Within GGA-PBEsol, the (10-10) surface of WN (space group P63/mmc) (4.9 Å film) is found to have a mean density of states in a window of roughly ±0.2 eV centred on EF of 0.414 states/eV per atom.
Within LDA, a (11-20)-oriented surface of ZnSnSb2 (space group R3m) (8.9 Å thick film) (remark: doubtful) is found to have a mean density of states in a window of roughly ±0.2 eV centred on EF of 0.098 states/eV per atom.
A (110)-oriented surface of W (8.9 Å thick film) was studied in GGA-PBE, where its mean density of states in a window of roughly ±0.2 eV centred on EF equals 0.732 states/eV per atom.
SrZn2Ag (space group P4/mmm) was studied in GGA-PBE, where its mean density of states in a window of roughly ±0.2 eV centred on EF equals 0.530 states/eV per atom and its mean Fermi speed equals 5.150 10⁵ m/s.
A (111)-oriented surface of Mo (4.5 Å thick film) was studied in GGA-PBE (remark: doubtful), where its mean density of states in a window of roughly ±0.2 eV centred on EF equals 0.695 states/eV per atom.
A (100) film of InBi (about 12 Å thick, with Sb for the outermost Bi) was studied in WC, where its mean density of states in a window of roughly ±0.2 eV centred on EF equals 0.441 states/eV per atom.
Within r²SCAN, the (0001) surface of hcp Ag (space group P63/mmc) (4.7 Å film) is found to have a mean density of states in a window of roughly ±0.2 eV centred on EF of 0.281 states/eV per atom.
A (010)-oriented surface of zeta-Fe2N-type W2C (6.0 Å thick film) was studied in RPBE, where its mean density of states in a window of roughly ±0.2 eV centred on EF equals 0.633 states/eV per atom.
Within LDA, a (11-20)-oriented surface of CoAgAs2 (space group P-3m1) (7.6 Å thick film) is found to have a mean density of states in a window of roughly ±0.2 eV centred on EF of 0.784 states/eV per atom.
Within r²SCAN, a (111) film of ScIr3 (about 9 Å thick, with La for the outermost Sc) (remark: doubtful) is found to have a mean density of states in a window of roughly ±0.2 eV centred on EF of 0.720 states/eV per atom.
The (100) surface of TiPdSi2 (space group Pmn21) (3.9 Å film) was studied in GGA-PBEsol, where its mean density of states in a window of roughly ±0.2 eV centred on EF equals 0.610 states/eV per atom.
A (100)-oriented surface of Hf2Zr2AuCu (space group C2/m) (16.9 Å thick film) was studied in GGA-PBEsol, where its mean density of states in a window of roughly ±0.2 eV centred on EF equals 1.125 states/eV per atom.
TaSTe (space group R3m) was studied in r²SCAN+D3(BJ), where its mean density of states in a window of roughly ±0.2 eV centred on EF equals 0.851 states/eV per atom and its mean Fermi speed equals 2.448 10⁵ m/s.
The (001) surface of β-tin Si (space group I41/amd) (10.6 Å film) was studied in SCC-DFTB (tight binding) (remark: doubtful), where its mean density of states in a window of roughly ±0.2 eV centred on EF equals 0.461 states/eV per atom.
Within GGA-PBEsol, S (space group Pm-3m) is found to have a mean density of states in a window of roughly ±0.2 eV centred on EF of 0.445 states/eV per atom and a mean Fermi speed of 15.06 10⁵ m/s.
Within GGA-PBEsol, MnFe5 (space group P2/m) is found to have a mean density of states in a window of roughly ±0.2 eV centred on EF of 1.039 states/eV per atom, an electron spin polarization in an energy window around EF of 45.01 % and a maximum spin magnetic moment on a single atom of 2.202 μ_B.
A (0001) film of Sb (about 15 Å thick) was studied in GGA-PBE (remark: doubtful), where its mean density of states in a window of roughly ±0.2 eV centred on EF equals 0.121 states/eV per atom.
A (0001)-oriented surface of LuAl3 (space group P6_3/mmc) (6.9 Å thick film) was studied in LDA (VWN) (remark: doubtful), where its mean density of states in a window of roughly ±0.2 eV centred on EF equals 0.472 states/eV per atom.
Within LDA, a (110)-oriented surface of ordered CdS0.5Se0.5 (space group P4/mmm) (11.1 Å thick film) (remark: doubtful) is found to have a mean density of states in a window of roughly ±0.2 eV centred on EF of 0.130 states/eV per atom.
A (001)-oriented surface of Al (8.1 Å thick film) was studied in r²SCAN, where its mean density of states in a window of roughly ±0.2 eV centred on EF equals 0.429 states/eV per atom.
Within GGA-PBEsol, a (010)-oriented surface of Zr4CrN5 (space group Immm) (4.5 Å thick film) is found to have a mean density of states in a window of roughly ±0.2 eV centred on EF of 0.433 states/eV per atom and a maximum spin magnetic moment on a single atom of 2.016 μ_B.
Within GGA-PBE, a (11-20)-oriented surface of ordered Sc2In0.5Ga0.5 (space group P-6m2) (7.4 Å thick film) is found to have a mean density of states in a window of roughly ±0.2 eV centred on EF of 1.355 states/eV per atom.
Within LDA, RuIrO4 (space group Cmmm) is found to have a mean density of states in a window of roughly ±0.2 eV centred on EF of 0.461 states/eV per atom.
Within GGA-PBEsol, TaMoN2 (space group P-3m1) is found to have a mean density of states in a window of roughly ±0.2 eV centred on EF of 0.386 states/eV per atom and a mean Fermi speed of 6.278 10⁵ m/s.